DFT results

DFT-r2SCAN run on ordered Hf₀.₅Zr₀.₅O₂ (No. 7), F_O-Sc_Hf, ferroelectric orthorhombic phase with alternating (001) planes of Hf and Zr, q = -2, at the O site neighboring 2 Zr at 2.04–2.16 Å and 1 Hf at 2.13 Å (remark: such values missed their lab check) finished: initial-state O 1s core-level binding energy shift relative to the pristine crystal for an atom 2.1 Å from the defect center = -0.32 eV, initial-state O 1s core-level binding energy shift relative to the pristine crystal for an atom 2.2 Å from the defect center = -0.37 eV, O 1s core-electron binding energy shift ΔCEBE referenced to defect-free bulk (initial-state model, mean of 2 atoms at a distance of 2.3 Å from the defect centre) = -0.43 eV, initial-state O 1s core-level binding energy shift relative to the pristine crystal for an atom 2.8 Å from the defect center = -0.29 eV, initial-state O 1s core-level binding energy shift relative to the pristine crystal for an atom 3.0 Å from the defect center = -0.38 eV, oxygen 1s initial-state core-level shift (CLS) in binding energy with respect to the pristine crystal, for the one atom with the lower value among 2 inequivalent types 3.2 Å from the center of the defect = -0.29 eV
DFT-r2SCAN run on m-HfO₂, C_O-W_Hf, charge state +2, at the O site coordinated by 3 Hf at 2.04–2.14 Å (remark: such values missed their lab check) finished: initial-state O 1s core-level binding energy shift relative to the pristine crystal for an atom 1.6 Å from the defect center = 2.78 eV, oxygen 1s initial-state core-level shift (CLS) in binding energy with respect to the pristine crystal, for the one atom with the lower value among 2 inequivalent types 2.2 Å from the center of the defect = 0.71 eV, initial-state O 1s core-level binding energy shift relative to the pristine crystal for an atom 2.2 Å from the defect center (higher value of 2 inequivalent site types at that distance) = 1.14 eV, initial-state O 1s core-level binding energy shift relative to the pristine crystal for an atom 2.3 Å from the defect center = 0.86 eV, initial-state O 1s core-level binding energy shift relative to the pristine crystal for an atom 2.8 Å from the defect center = 0.98 eV, initial-state O 1s core-level binding energy shift relative to the pristine crystal for an atom 2.9 Å from the defect center = 0.73 eV